{"formula": "hydroxylated (-111) surface of monoclinic HfO2, with 2.3 terminal OH, 2.3 bridging OH and 2.3 H2O per nm²", "case": "etch step *Hf + *OH + HCl(g) + H2O(g) → *Hf-Cl + H2O(g) + H2O(g) (HCl turning OH into H2O, with H2O as the proton's relay), periodic surface cell, 1.31 nm² in area", "xc": "r2SCAN+rVV10", "length of the Hf–Cl bond formed in the reaction, in the product geometry [angstrom]": 2.58}